{"compound": "hafnium zirconate", "space_group": "Pc, #7", "system": "complex formed by W on the Hf site and a Zr vacancy, polar orthorhombic phase, Hf and Zr in alternate (001) planes, charge -3, spin 1/2, about C1 symmetry, nucleus: O with 1 W at 2.09 Å, 2 Zr at 2.14 to 2.38 Å and 1 Hf at 2.23 Å, 2.09 Å from the atom with the most spin", "method": "HSE", "¹⁷O A-tensor eigenvalue of smallest magnitude [MHz]": 4.38, "principal component of A(¹⁷O) with the second-largest magnitude [MHz]": 6.00, "¹⁷O principal hyperfine coupling constant (largest in magnitude) [MHz]": -10.1, "core-polarisation term of the isotropic ¹⁷O HFCC [MHz]": 2.52}
{"compound": "rutile stannic oxide", "space_group": "P4_2/mnm, #136", "system": "Co on the Sn site, charge -1, spin 2, about D2h symmetry, nucleus: O with 3 Sn at 2.06 to 2.07 Å, 4.65 Å from the atom with the most spin, mean of 2 alike", "method": "HSE", "¹⁷O A-tensor eigenvalue of smallest magnitude [MHz]": -1.13, "principal component of A(¹⁷O) with the second-largest magnitude [MHz]": -1.18, "¹⁷O principal hyperfine coupling constant (largest in magnitude) [MHz]": -2.35, "core-polarisation term of the isotropic ¹⁷O HFCC [MHz]": 0.26}